DFT results

Task: estimate the r²SCAN with HSE06 band edges result for the Va_{O} defect in double perovskite Ba2MgMoO6 (remark: further charges may be stable).
Answer: unpaired electrons (charge +2) 0.00 and unpaired electrons (charge +1) 1

Q: What does r²SCAN give for the (10-10) surface of SmAgSi in P-62m (ending in SmAgSi over Ag)?
A: The work function is 3.28 eV.

Q: What does r²SCAN give for a (100) slab of orthorhombic lithium titanyl phosphate (outermost layer O, subsurface O, Ti, O2P and O, from the bulk band edges)?
A: The ionization potential is 10.68 eV.

Task: estimate the HSE result for the N_{O}-F_{O} associate in monoclinic zirconium dioxide.
Answer: binding energy (positive if they attract) (F_O(+1) + N_O(+2) → F_O–N_O(+3)) -0.23 eV, binding energy (positive if they attract) (F_O(+1) + N_O(-1) → F_O–N_O(0)) 0.31 eV and binding energy (positive if they attract) (F_O(0) + N_O(-1) → F_O–N_O(-1)) 0.19 eV

Task: estimate the PBE0 result for the Mg_{Zn}-Al_{Zn} associate in monoclinic IGZO (InGaZnO4) in P2/m, no. 10 (ordered alloy).
Answer: binding energy (positive if they attract) (Al_Zn(+1) + Mg_Zn(0) → Al_Zn–Mg_Zn(+1)) 0.01 eV

Q: What does r²SCAN with HSE06 band edges give for the F_{S} defect in triclinic Na2Ba2UO2S4 in P-1, no. 2 (atomic position 2i: 0.32, 0.66, 0.82)?
A: The emission width at 300 K (hole capture at charge 0) is 0.46 eV.

Task: estimate the r²SCAN result for a (100) slab of CuAu-type NiPt (outermost layer a half layer of Ni, subsurface Pt).
Answer: tensile surface stress averaged over directions 1.7 N/m

Task: estimate the r²SCAN result for a (11-22) slab of hexagonal HfPdGa in P-62c, no. 190 (outermost layer a half layer of Pd, subsurface HfPd).
Answer: work function 4.06 eV

Q: What does r²SCAN give for a (110) slab of Yb2MgS4 thiospinel (outermost layer YbS1.5 (out of YbS2), subsurface YbMgS2, from the bulk band edges)?
A: The electron affinity is 5.36 eV.

Q: What does r²SCAN give for a (001) slab of tetragonal BaY2PtO5 in P4/mbm, no. 127 (outermost layer a half layer of O, subsurface BaPt, from the bulk band edges)?
A: The electron affinity is 1.45 eV.

Q: What does HSE give for the Al_{Zr} defect in tetragonal ordered Hf0.5Zr0.5O2 in P-4m2, no. 115?
A: The transition level above valence band (+1/-1) is 1.46 eV and the transition level below conduction band (+1/-1) is 4.49 eV.

Task: estimate the r²SCAN with HSE06 band edges result for the H_{i} defect in α-Ga4GeO8 in C2/m, no. 12 (optimal growth conditions for forming the defect).
Answer: formation energy with Fermi level at valence band top (charge +1) -2.14 eV and formation energy with Fermi level at valence band top (charge -1) 5.70 eV

Task: estimate the HSE result for the F_{O} defect in orthorhombic ZnSn2O5 in Cmcm, no. 63 (8f (0, 0.05, 0.11)).
Answer: transition level above valence band (+1/0) 2.72 eV and transition level below conduction band (+1/0) 0.02 eV

Task: estimate the r²SCAN result for the Al_Si + Si_Al antisite pair in monoclinic CoAlSi in P2_1/m, no. 11 (charge: 0).
Answer: energy to exchange two nearby atoms 0.23 eV

Task: estimate the r²SCAN+U result for a random solid solution of Co0.5Mg0.5CrO4 in Cmcm, no. 63.
Answer: volume 12.0 Å³ per atom

Q: What does r²SCAN give for a (101) slab of tetragonal CaPd2F11 in I4/mcm, no. 140 (outermost layer F, subsurface F and F and, on the other side, outermost layer F, subsurface F) (remark: The work function lies outside the usual range, so it may be wrong)?
A: The mean surface energy is 0.21 J/m² and the mean tensile surface stress averaged over directions is 0.3 N/m.